first transition state in the aqueous cleavage of the Si-O bond of Si(OH)2F-OSiH3 (a cluster model of SiO2) by HF with H3PO4, 3 further explicit waters, etchant at 1 mol/L, its parts already together, associative path; at this point: Si-F forms by ωB97M-V/SMD//B3LYP-D4 => Si–O(leaving group) Wiberg bond index 0.76, IAO charge on the central Si atom 1.98 e, net atomic charge of the leaving O from IAO population analysis -1.01 e, Wiberg index for the partially formed Si-F bond 0.15
TiO2 (rutile phase, 8-f.u. supercell, 1 Ti replaced with Si), stress-free, space group C2/m, the ideal rutile cell's axes a ≤ b by PBEsol on r2SCAN+rVV10 geometries (remark: not checked against measurements) => mean Z*_aa(O) -2.87 e, mean Born charge of oxygen in the b direction -2.87 e, mean Born effective charge Z*_cc of O -3.49 e
reaction Mo((CH3)3CN)2(N(CH3)2)2(g) + 12 HCOOH(g) → Mo(s) + 24 CO(g) + 27 H2(g) + 2 N2(g) by rev-vdW-DF2 (remark: this method missed its lab check, putting depositions too far uphill) => ΔE_elec of reaction 35.28 eV, Gibbs free energy of reaction at 200 °C and 1 bar partial pressure of each gas 2.57 eV, Gibbs free energy of reaction at 300 °C and 1 bar partial pressure of each gas -2.83 eV, Gibbs free energy of reaction at 400 °C and 1 bar partial pressure of each gas -8.27 eV
monoclinic IGZO (P2/m), Se substituting for O, Ga and Zn ordered in rows, charge +1, spin 1/2, on the O site with 2 Ga and 2 Zn at a mean 2.03 Å, about Cs symmetry, nucleus: Se with 2 Ga at 2.33 Å and 2 Zn at 2.35 to 2.51 Å, part of the defect and with the most spin by r2SCAN on HSE06 geometries (remark: this charge is never the stable one) => atomic spin population (Voronoi partitioning) 0.493 electrons
O-modified Cl:Si0.5Ge0.5(100)-(2×1) (13.1 O adsorbed per nm², initially one Cl per dimer atom), cell area 1.23 nm² by r2SCAN+rVV10 (remark: a rebuilt layer, which a real surface needn't reach; from a provisional projection; one random arrangement of the alloy) => mean ICOHP of the intact Si–Ge back bonds before modification, for surface Si bonded to 3 O of the added atoms -5.29 eV, mean ICOHP per intact Si–Ge back bond in the modified surface, surface Si carrying 3 added O -5.94 eV
silicon, pair made of an interstitial F atom and Te at a substitutional site, charge +1, C3v symmetry, atom: the defect's F, with 1 Si as neighbours by r²SCAN => on-site force constant along the stiffest axis (all other atoms fixed) 17.8 eV/Å², on-site IFC (intermediate axis, other atoms fixed) 4.98 eV/Å², lowest eigenvalue of the single-atom Hessian (all other atoms frozen) 4.91 eV/Å²
In-Ga-Zn oxide (amorphous, 2:2:1 metal atomic ratio), In atom (bonded to 5 O at 2.03 to 2.19 Å), quenched structure 5, no defects by r²SCAN (remark: such values missed their lab check, which had only other elements; a learned potential made the glass) => quadrupole coupling constant C_Q of ¹¹⁵In -225 MHz, EFG asymmetry parameter η 0.57
amorphous GaZnO_x (Ga/Zn = 1/2), Ga atom (neighbours O at 1.83, 1.87 and 1.88 Å; H at 1.65 Å; nearest metal Zn at 2.83 Å; 1.65 Å from the defect) at an O vacancy holding one H (charge 0; as H on metal; the missing O was bonded to 1 Ga and 3 Zn; nearest metals Ga at 1.8 Å, Zn at 2.1 Å, Zn at 2.2 Å, Zn at 3.0 Å and Ga at 3.3 Å) by LAK on r2SCAN geometries (remark: not checked against measurements; a learned potential made the glass; the isotropic part lacks core polarization; this form is never the stable one in HSE06) => isotropic hyperfine coupling a_iso of gallium-69 72.1 MHz, smallest-magnitude principal value of the ⁶⁹Ga hyperfine tensor 67.5 MHz, ⁶⁹Ga hyperfine principal value (intermediate in magnitude) 67.7 MHz, principal ⁶⁹Ga HFCC (largest in magnitude) 81.0 MHz